Within TASK on r2SCAN geometries, SiGe (F-43m) with Mn on 6.25% of the Si sites (1.5×10²¹ cm⁻³) (ordered alloy, periodic array of neutral dopants, at the undoped r2SCAN lattice, no spin-orbit coupling) (remark: not checked against measurements; its carriers are neither clearly free nor bound; the valence band edge is ill-defined) is found to have an ε̄_d(min) − E$_V$ of the Mn d level in the conduction band, minority spin of 2.31 eV, a minority-spin Mn d conduction-band level bottom above the VBM of 1.50 eV, an upper band edge of the Mn d level (minority spin) in the CB above the VB edge of 3.84 eV, a filling fraction of the minority-spin Mn d level resonant with the conduction band of 0.0 % and a Mn weight of the minority-spin Mn d level in the CB of 51 %.